Computed values

With LDA on r²SCAN+rVV10 geometries, we obtain for the Ru/o-Hf0.5Zr0.5O2/Ru stack in short circuit ((111)-oriented Pca2_1 film, (0001)-oriented metal) (6 cation planes thick, ordered alloy, hcp Ru strained to fit the film, abrupt single-domain model, polarization counted from cubic fluorite, polarized from bottom to top, with one O vacancy just above cation plane 4 from the bottom (by its place in the cubic fluorite), on a site that is fourfold in the bulk, one per 45 Å², neutral cell) (remark: not checked against measurements) a vacancy formation energy (relative to O2 at 0 K, uncorrected) of 6.47 eV.